tetragonal ZrTaRu2 [P4/mmm, no. 123] by r²SCAN → formation energy -0.5 eV per atom
monoclinic CsLiSnSe2 [C2/m, no. 12] by r2SCAN+rVV10 → formation energy -1.1 eV per atom